Y on C's site in 4H-SiC in P63mc (on the 2a site with 4 Si neighbours at a mean 1.89 Å) was studied in DFT-HSE06 (remark: a further charge may be stable; a charge may not be stable; not checked against measurements), where its q_max (stable charge states) equals 5 e.

Within DFT-r2SCAN, an In atom (bonded to 5 O; to 6 O without the defect; 2.06 Å from the defect) at an O vacancy (charge +2; the missing O was bonded to 2 In, 1 Ga and 1 Zn; nearest metals In at 2.1 Å, In at 2.3 Å, Ga at 2.4 Å, Zn at 2.9 Å and Ga at 3.3 Å) in amorphous In-Ga-Zn-O (In:Ga:Zn = 3:1:2) (remark: such values missed their lab check, which had only other elements; a learned potential made the glass; includes a lasting rearrangement of the glass) is found to have a ¹¹⁵In C_Q of 223 MHz and an asymmetry ηQ of the quadrupole coupling tensor of 0.32.